MoGaAl (space group P1) was studied in DFT (r2SCAN), where its interband ε_2 averaged over 800–2500 nm equals 30. Within r2SCAN+rVV10, Pr3MnBi5 (space group P6_3/mcm) is found to have an interband ε_2 averaged over 800–2500 nm of 31. Within r2SCAN+rVV10, AgBi4Te7 (space group P-3m1) is found to have an interband ε_2 averaged over 800–2500 nm of 13. MnAu4 (space group Immm) was studied in DFT (r2SCAN), where its interband ε_2 averaged over 800–2500 nm equals 20. Within DFT (r2SCAN), BaRu2Sn2B (space group P4/mmm) is found to have an interband ε_2 averaged over 800–2500 nm of 18. Within DFT (r2SCAN), Sc6GaAs2 (space group P-62m) is found to have an interband ε_2 averaged over 800–2500 nm of 19. Within r2SCAN+rVV10, BaSn2Bi (space group Cmcm) is found to have an interband ε_2 averaged over 800–2500 nm of 31. Pu2SbTe (space group P4/mmm) was studied in r2SCAN+rVV10, where its interband ε_2 averaged over 800–2500 nm equals 14. La2Rh3SnGe4 (space group P-4m2) was studied in DFT (r2SCAN), where its interband ε_2 averaged over 800–2500 nm equals 30. Within DFT (r2SCAN), ScMg2Au (space group P4mm) is found to have an interband ε_2 averaged over 800–2500 nm of 36. TaPdAu4 (space group C2/m) was studied in DFT (r2SCAN), where its interband ε_2 averaged over 800–2500 nm equals 29. V3Ru (space group Immm) was studied in DFT (r2SCAN), where its interband ε_2 averaged over 800–2500 nm equals 47. Hf2BSb (space group P6_3/mmc) was studied in DFT (r2SCAN), where its interband ε_2 averaged over 800–2500 nm equals 26. Within DFT (r2SCAN), CaPtGe2 (space group Cmcm) is found to have an interband ε_2 averaged over 800–2500 nm of 24. TaPd2Pt5 (space group I4/mmm) was studied in DFT (r2SCAN), where its interband ε_2 averaged over 800–2500 nm equals 66. ScIr2Zn (space group P4/mmm) was studied in DFT (r2SCAN), where its interband ε_2 averaged over 800–2500 nm equals 12. Within DFT (r2SCAN), SrLa2YRu (space group P4/mmm) is found to have an interband ε_2 averaged over 800–2500 nm of 32. Pd8In2Se (space group P4/mmm) was studied in DFT (r2SCAN), where its interband ε_2 averaged over 800–2500 nm equals 55. Ac4RhIr2 (space group C2/m) was studied in DFT (r2SCAN), where its interband ε_2 averaged over 800–2500 nm equals 19. CeO (space group Fm-3m) was studied in r2SCAN+U, where its interband ε_2 averaged over 800–2500 nm equals 18. Within DFT (r2SCAN), ScHfNi (space group Pnma) is found to have an interband ε_2 averaged over 800–2500 nm of 28. yttrium palladium borocarbide (space group I4/mmm) was studied in DFT (r2SCAN), where its interband ε_2 averaged over 800–2500 nm equals 15. Within DFT (r2SCAN), Mn4AlSiC2 (space group P-6m2) is found to have an interband ε_2 averaged over 800–2500 nm of 27. Within DFT (r2SCAN), ScAg3Au (space group Cm) is found to have an interband ε_2 averaged over 800–2500 nm of 24. Within DFT (r2SCAN), WPd3Pt4 (space group I4/mmm) is found to have an interband ε_2 averaged over 800–2500 nm of 77. Within DFT (r2SCAN), Ca3Pd7Zn2 (space group R-3m) is found to have an interband ε_2 averaged over 800–2500 nm of 38. CaSc2Ga6 (space group P6/mmm) was studied in DFT (r2SCAN), where its interband ε_2 averaged over 800–2500 nm equals 24. ScTaC2 (space group R-3m) was studied in DFT (r2SCAN), where its interband ε_2 averaged over 800–2500 nm equals 24. Within DFT (r2SCAN), LaCu2Sn2 (space group C2/m) is found to have an interband ε_2 averaged over 800–2500 nm of 21. Within DFT (r2SCAN), La6C2NCl3 (space group C2/m) is found to have an interband ε_2 averaged over 800–2500 nm of 13. LaAm3N4 (space group Cmmm) was studied in DFT (r2SCAN), where its interband ε_2 averaged over 800–2500 nm equals 15. Within DFT (r2SCAN), Pd8AuAs2 (space group C2/m) is found to have an interband ε_2 averaged over 800–2500 nm of 39.